{"formula": "AgSbTe", "sg": "Pnma, #62", "case": "temperature: 300", "xc": "Boltzmann equation in r2SCAN", "r2SCAN Boltzmann-equation mean phonon linewidth relative to frequency at room temperature [%]": 4.53, "r2SCAN BTE coherent share of κ_lat at room temperature [%]": 5.33}
{"formula": "Sc2GeSe", "sg": "I41/amd, #141", "case": "temperature: 300", "xc": "Boltzmann equation in r2SCAN+rVV10", "r2SCAN Boltzmann-equation mean phonon linewidth relative to frequency at room temperature [%]": 0.50, "r2SCAN BTE coherent share of κ_lat at room temperature [%]": 2.00}
{"formula": "AgHg2BS4", "sg": "I-4, #82", "case": "temperature: 300", "xc": "Boltzmann equation in r2SCAN", "r2SCAN Boltzmann-equation mean phonon linewidth relative to frequency at room temperature [%]": 9.76}
{"formula": "D019 Fe3Sn", "sg": "P63/mmc, #194", "case": "temperature: 300", "xc": "Boltzmann equation in r2SCAN", "r2SCAN Boltzmann-equation mean phonon linewidth relative to frequency at room temperature [%]": 4.71, "r2SCAN BTE coherent share of κ_lat at room temperature [%]": 13.27}
{"formula": "α-copper indium diselenide", "case": "temperature: 300", "xc": "Boltzmann equation in r2SCAN", "r2SCAN Boltzmann-equation mean phonon linewidth relative to frequency at room temperature [%]": 3.23, "r2SCAN BTE coherent share of κ_lat at room temperature [%]": 1.88}
{"formula": "RbEr2Cu3S5", "sg": "Cmcm", "xc": "Boltzmann equation in r2SCAN", "r2SCAN Boltzmann-equation mean phonon linewidth relative to frequency at room temperature [%]": 12.90}
{"formula": "Li4Sn2H", "sg": "Cmmm, #65", "xc": "Boltzmann equation in r2SCAN", "r2SCAN Boltzmann-equation mean phonon linewidth relative to frequency at room temperature [%]": 10.71}
{"formula": "ZnSeO3·H2O", "sg": "P21/c, #14", "xc": "Boltzmann equation in r2SCAN+rVV10", "r2SCAN Boltzmann-equation mean phonon linewidth relative to frequency at room temperature [%]": 12.45}